[r2SCAN + 3- and 4-phonon and isotope scattering] beta-gallium oxide (remark: not checked against measurements): mean phonon scattering rate at 300 K (1.5 THz) = 38 ns⁻¹, mean phonon scattering rate at 300 K (2 THz) = 63 ns⁻¹, mean phonon scattering rate at 300 K (3 THz) = 130 ns⁻¹, mean phonon scattering rate at 300 K (4 THz) = 220 ns⁻¹, mean phonon scattering rate at 300 K (6 THz) = 320 ns⁻¹
[PBEsol (partly with r2SCAN force constants) + 3- and 4-phonon and isotope scattering] alpha-alumina (remark: not checked against measurements): mean phonon scattering rate at 300 K (2 THz) = 39 ns⁻¹, mean phonon scattering rate at 300 K (3 THz) = 84 ns⁻¹, mean phonon scattering rate at 300 K (4 THz) = 140 ns⁻¹, mean phonon scattering rate at 300 K (6 THz) = 280 ns⁻¹, mean phonon scattering rate at 300 K (8 THz) = 360 ns⁻¹, mean phonon scattering rate at 300 K (12 THz) = 380 ns⁻¹
[HSE06 (partly with r2SCAN force constants) + 3- and 4-phonon and isotope scattering] c-silicon (remark: not checked against measurements): mean phonon scattering rate at 300 K (1 THz) = 0.93 ns⁻¹, mean phonon scattering rate at 300 K (1.5 THz) = 2.4 ns⁻¹, mean phonon scattering rate at 300 K (2 THz) = 5.0 ns⁻¹, mean phonon scattering rate at 300 K (3 THz) = 13 ns⁻¹, mean phonon scattering rate at 300 K (4 THz) = 39 ns⁻¹, mean phonon scattering rate at 300 K (6 THz) = 56 ns⁻¹
[PBEsol (partly with r2SCAN force constants) + 3- and 4-phonon and isotope scattering] aluminum antimonide (AlSb) in No. 216 (remark: not checked against measurements): mean phonon scattering rate at 300 K (0.5 THz) = 1.7 ns⁻¹, mean phonon scattering rate at 300 K (1 THz) = 3.0 ns⁻¹, mean phonon scattering rate at 300 K (1.5 THz) = 17 ns⁻¹, mean phonon scattering rate at 300 K (2 THz) = 35 ns⁻¹, mean phonon scattering rate at 300 K (3 THz) = 35 ns⁻¹
[HSE06 (partly with r2SCAN force constants) + 3- and 4-phonon and isotope scattering] zinc-blende Ge0.5Si0.5 in No. 216, assuming an ordered atomic arrangement (remark: not checked against measurements; the real, disordered material conducts heat much less well): mean phonon scattering rate at 300 K (0.5 THz) = 0.78 ns⁻¹, mean phonon scattering rate at 300 K (1 THz) = 1.8 ns⁻¹, mean phonon scattering rate at 300 K (1.5 THz) = 2.8 ns⁻¹, mean phonon scattering rate at 300 K (2 THz) = 3.7 ns⁻¹, mean phonon scattering rate at 300 K (3 THz) = 22 ns⁻¹, mean phonon scattering rate at 300 K (4 THz) = 30 ns⁻¹
[PBEsol (partly with r2SCAN force constants) + 3- and 4-phonon and isotope scattering] zinc-blende GaAs in F-43m (remark: not checked against measurements): mean phonon scattering rate at 300 K (0.5 THz) = 1.9 ns⁻¹, mean phonon scattering rate at 300 K (1 THz) = 5.0 ns⁻¹, mean phonon scattering rate at 300 K (1.5 THz) = 11 ns⁻¹, mean phonon scattering rate at 300 K (2 THz) = 45 ns⁻¹, mean phonon scattering rate at 300 K (3 THz) = 70 ns⁻¹, mean phonon scattering rate at 300 K (4 THz) = 130 ns⁻¹
[HSE06 (partly with r2SCAN force constants) + 3- and 4-phonon and isotope scattering] carbon (C) in No. 227 (remark: not checked against measurements): mean phonon scattering rate at 300 K (4 THz) = 3.8 ns⁻¹, mean phonon scattering rate at 300 K (6 THz) = 7.0 ns⁻¹, mean phonon scattering rate at 300 K (8 THz) = 11 ns⁻¹, mean phonon scattering rate at 300 K (12 THz) = 17 ns⁻¹, mean phonon scattering rate at 300 K (16 THz) = 19 ns⁻¹, mean phonon scattering rate at 300 K (24 THz) = 38 ns⁻¹
[r2SCAN + 3- and 4-phonon and isotope scattering] indium gallium zinc oxide (ZnInGaO4) in No. 160, assuming an ordered atomic arrangement (remark: not checked against measurements; the real, disordered material conducts heat much less well): mean phonon scattering rate at 300 K (0.5 THz) = 1.6 ns⁻¹, mean phonon scattering rate at 300 K (1 THz) = 7.7 ns⁻¹, mean phonon scattering rate at 300 K (1.5 THz) = 20 ns⁻¹, mean phonon scattering rate at 300 K (2 THz) = 35 ns⁻¹, mean phonon scattering rate at 300 K (3 THz) = 120 ns⁻¹, mean phonon scattering rate at 300 K (4 THz) = 170 ns⁻¹
[HSE06 (partly with r2SCAN force constants) + 3- and 4-phonon and isotope scattering] wurtzite ZnO in P63mc (remark: not checked against measurements; the longest shear waves are probably too slow): mean phonon scattering rate at 300 K (0.5 THz) = 4.0 ns⁻¹, mean phonon scattering rate at 300 K (1 THz) = 7.7 ns⁻¹
[PBEsol (partly with r2SCAN force constants) + 3- and 4-phonon and isotope scattering] zinc-blende aluminum phosphide in No. 216 (remark: not checked against measurements): mean phonon scattering rate at 300 K (1 THz) = 3.0 ns⁻¹, mean phonon scattering rate at 300 K (1.5 THz) = 5.9 ns⁻¹, mean phonon scattering rate at 300 K (2 THz) = 7.6 ns⁻¹, mean phonon scattering rate at 300 K (3 THz) = 37 ns⁻¹, mean phonon scattering rate at 300 K (4 THz) = 71 ns⁻¹, mean phonon scattering rate at 300 K (6 THz) = 87 ns⁻¹
[PBEsol (partly with r2SCAN force constants) + 3- and 4-phonon and isotope scattering] diamond-cubic germanium (remark: not checked against measurements; the host's gap nearly or wholly closes in this functional): mean phonon scattering rate at 300 K (0.5 THz) = 0.78 ns⁻¹, mean phonon scattering rate at 300 K (1 THz) = 3.5 ns⁻¹, mean phonon scattering rate at 300 K (1.5 THz) = 12 ns⁻¹, mean phonon scattering rate at 300 K (2 THz) = 34 ns⁻¹, mean phonon scattering rate at 300 K (3 THz) = 80 ns⁻¹, mean phonon scattering rate at 300 K (4 THz) = 99 ns⁻¹